Simulation summary

Q: What does PBEsol give for Sr2SH2 (space group I4/mmm)?
A: The theoretical energy band gap is 2.50 eV.

Q: What does HSE06 give for Sc₂O₂Te (space group P3̄m1) (remark: doubtful)?
A: The theoretical lowest direct bandgap is 1.158 eV.

Q: What does PBEsol give for AlTiIrTa (space group F4̄3m) (remark: not the ground state)?
A: The θ_D from the mean sound velocity is 348.5 K.

Task: estimate the PBEsol result for MgCuAgSc (space group F4̄3m).
Answer: formation energy per atom -0.23 eV/atom